Calculated properties

crystal, symmetry, case, theory, remark, result
Mn-Pt compound Mn3Pt, "Pm-3m, cubic", "Mn-site Re, 1-in-24 replacement", MVS, "doubtful: the cells may be in different spin or electronic states, so their differences needn't come from the stated change", total spin moment m_s of the cell 82.54 μ_B
stannite Cu2CdSnSe4, -, "Se-site Si, 1-in-16 replacement", LDA, -, theoretical energy separation between the highest filled and lowest empty states 0.000 eV
ScGe2Sb3Te8, "Cm, monoclinic", "sheet, 2L", rVV10, -, energy of cleavage 0.46 J/m^2
TaMoN, Cm, "(010) surface, 7.3 Å film", MVS, -, "near-Fermi-level density of states (DOS, window half-width ≈ 0.2 eV) 0.540 states/eV per atom"
PdSi7O16, "P1, triclinic", dopants on mutually distant sites, HSEsol, -, theoretical max. energy gap near E_F 2.299 eV; theoretical energy separation between the highest filled and lowest empty states 1.808 eV; total spin moment m_s of the cell 4 μ_B; largest local spin magnetic moment μ_spin 0.782 μ_B
Cd3Zn3S2TeSe3, "Pm, monoclinic", -, r²SCAN, -, mean Se–neighbor distance (4 nearest neighbors) 2.577 Å; mean Te–neighbor distance (4 nearest neighbors) 2.687 Å
potassium beryllium phosphide K4BeP2, "R-3m, rhombohedral", "(11-20)-oriented surface, film thickness 5.5 Å", WC, -, ionization potential (IP) 1.72 eV
hafnium tantalum carbide HfTa2C2, "Immm, orthorhombic", "(0 1 0)-oriented surface, film thickness 8.6 Å", PET-OMAD-S (machine-learned potential), -, E_surf 2.38 J/m^2